* bare Rh(111), reaction F* + BF2* → BF3 (ligand's removal by a reducing agent's fragment; following BF3 → BF2* + F*; the grafted B is bonded to two Rh of the surface), 0.99 nm² cell: transition-state theory on rev-vdW-DF2//r2SCAN+rVV10 (remark: not checked against measurements; its electronic state is in doubt; r2SCAN+rVV10's magnetism here may be an artefact) common logarithm of the reaction rate constant over the barrier (s⁻¹) at T = 100 °C 11.3, common logarithm of the reaction rate constant over the barrier (s⁻¹) at T = 200 °C 11.5, common logarithm of the reaction rate constant over the barrier (s⁻¹) at T = 300 °C 11.7, common logarithm of the reaction rate constant over the barrier (s⁻¹) at T = 400 °C 11.8
* stack of two antiparallel ZrSe2 monolayers slipping from the AbC AcB to the AbC BaC stacking sequence, layers pressed together at 8 GPa, registry given from bottom to top, anions as capital letters: DFT (LDA) (remark: not checked against measurements) 2D elastic coefficient C11 for an individual layer 70.2 N/m, 2D elastic coefficient C12 for an individual layer 13.5 N/m
* BPSG oxide with atomic ratios B/Si = 3/14 and P/Si = 2/14 (simulation cell Si28B6P4O75), reaction B-O + HCl → B-Cl + H-O of one molecule with one B-O bond, local environment of one typical 1.38 Å bond: 3 O around the attacked B, 1 B and 1 P around the departing O, with a 142° bond angle at the latter: r2SCAN+rVV10 (remark: this method missed its lab check on reaction energies; the glass is a bond-switching model) reaction energy relative to the gas-phase molecule and the pristine glass (negative = exothermic) 0.51 eV
* hexagonal La3TiSb5 [P63/mcm], after r2SCAN structural relaxation: hybrid DFT (HSE06) (remark: without dispersion, so weakly bound layers or chains may lie too far apart) (ρ₀λ)_a, constant mean free path 52.6 ×10⁻¹⁶ Ω m², ρλ along the c axis at constant λ 19.2 ×10⁻¹⁶ Ω m², ratio λ/⟨σ⟩ of mean free path to direction-averaged conductivity (constant λ) 33.3 ×10⁻¹⁶ Ω m²
* monoclinic HfO2, vacancy–zirconium defect pair (Va_O–Zr_Hf), O site, CN = 4 (Hf), d_avg = 2.20 Å, M = 1 μB (q = -1), 0 μB (q = -2): DFT (r2SCAN) (remark: the spin is unsure; one charge would lose its carrier to a band; the host also self-traps holes; such energies were too low in their lab check) vertical PL energy, valence band hole captured by the defect at q = -2 4.16 eV
* tetragonal Al3Zr [I4/mmm], Al3Zr-type structure: RPBE (remark: not checked against measurements) Schottky formation energy per f.u. (isolated vacancies) 5.59 eV, exchange antisite (AB + BA) formation energy, defects far apart 3.27 eV, aluminum vacancy-interstitial pair formation energy, defects far apart 3.59 eV, zirconium vacancy-interstitial pair formation energy, defects far apart 5.00 eV
* β-Si3N4 [P63/m], C on Si's site next to Mg on Si's site, charge -2, C1 symmetry, local vibrational mode: the 2nd highest of 3 found about its light atoms: DFT (r2SCAN) (remark: further local modes may be missing) angle of the mode eigenvector to the crystallographic c axis at the defect's carbon atom 60 degrees
* gas-phase reaction Al(N(CH3)2)3 → AlH(N(CH3)2)2 + CH3NCH2: ωB97M(2)//PBE0-D3(BJ) (remark: the same calculation in ωB97M-V missed its lab check on main-group barriers) activation enthalpy at 298 K (one step) 185.1 kJ mol⁻¹